Fe3Ge (Fm-3m) (-1.2% uniaxial strain along [111]) was studied in GGA-PBEsol (remark: without LO-TO splitting), where its ω_max(Γ) equals 282 cm⁻¹. Mg5CdZn2O8 (#123) was studied in HSE, where its computed Eg (direct) equals 4.217 eV. Si2CGe (P63mc) (-2.25% biaxial strain in the (0001) plane, other dimensions held) was studied in LDA+SOC, where its computed bandgap energy equals 0.00 eV. LaAl2Si2 (#164) was studied in GGA-PBEsol, where its cell volume per atom equals 21.3 A^3/atom. Within Stillinger-Weber (force field), Cd8S6SeTe (#160) (remark: without LO-TO splitting) is found to have an ω_max(Γ) of 374 cm⁻¹. Si2N2O (#36) (-0.8% equibiaxial strain in (100)) was studied in DD-r2SCANH, where its computed bandgap energy equals 8.24 eV. Within HSE, cubic BaSnO3 is found to have a highest Gamma-point phonon wavenumber of the calculated cell of 770.6 cm⁻¹. Au5Pb (#155) was studied in GGA-PBEsol (remark: without LO-TO splitting), where its ω_max(Γ) equals 130 cm⁻¹. VMoSe2Te2 (#187) was studied in rVV10, where its B0 equals 39 GPa. Within r²SCAN, AuCu4In (#216) is found to have an a of 6.957 Å, a mass per unit volume of 11.16 g/cm3 and an avg. NN distance rNN of 2.600 Å. Within SevenNet-0 (machine-learned potential), ScMo5 (#12) (-0.75% equibiaxial strain in (001)) is found to have an energy relative to the unstrained structure of 0.615 meV atom⁻¹ and an average in-plane stress (σxx + σyy)/2 (tensile > 0) of -0.721 GPa. Within GGA-PBEsol, Ba2CaH6 (#225) is found to have a cell volume per atom of 16.1 A^3/atom. Within OFR2, CuAlSiSe4 (#82) is found to have a computed Eg (direct) of 2.088 eV. Ba2Te2SeS (#1) (+2.4% equibiaxial strain in (001)) was studied in TASK, where its computed Eg (direct) equals 1.443 eV. Within r2SCAN+D3(BJ)+SOC, ZrScSb (#129) is found to have a computed bandgap energy of 0.00 eV. BaSbAs (#65) (pressurized to 4.5 GPa) was studied in MVS (remark: doubtful), where its DOS within ~0.2 eV of EF equals 0.281 states/eV per atom.